DFT results

At the r2SCAN+U level, CaNi2(VO)2(PO4)4 (Pmc21) shows a volume of 12.4 Å³ per atom.

At the DFT-r2SCAN level, Fr2(NH3)H2 (Cm) shows a volume of 22.0 Å³ per atom.

According to DFT-r2SCAN, Sr2AuZn3Sn4 (P-4m2) has a volume of 24.6 Å³ per atom.

According to DFT-r2SCAN, Y3Mg3Pt2Ga (P-62m) has a volume of 21.6 Å³ per atom.